Computed values

* Sc$_6$Rh$_{16}$Si$_7$ (space group Fm-3m): r2SCAN atomic volume 14.7 A^3/atom
* FeCo$_2$As$_3$ (space group Pnma): r2SCAN atomic volume 13.4 A^3/atom
* Ti3Au4C2 (space group P-3m1): r2SCAN atomic volume 14.4 A^3/atom
* BaAg$_3$ZnTa$_3$O$_{12}$ (space group R-3): r2SCAN atomic volume 12.2 A^3/atom
* Na$_2$HgTe (space group Fm-3m): r2SCAN+rVV10 atomic volume 26.7 A^3/atom
* Ba$_7$YF$_{17}$ (space group F-43m): r2SCAN atomic volume 18.1 A^3/atom
* La$_{23}$RuO$_{24}$(O$_2$)$_{12}$ (space group Pm): PBE0 atomic volume 15.4 A^3/atom
* Mg$_3$Pt$_{17}$Ga$_4$ (space group I4/mmm): r2SCAN atomic volume 15.0 A^3/atom